At the r2SCAN+rVV10 level, centrosymmetric orthorhombic (Pbcn) HfO2 with Mg dopants on 6.25% and Nb dopants on 12.5% of the metal sites (no applied stress, one SQS realization with cell contents Hf26Nb4Mg2O64) shows a mean Bader charge of Nb of 2.90 e, a mean Bader charge of Hf of 2.73 e, a mean Bader charge of Mg of 1.77 e and a mean Bader charge of O of -1.35 e.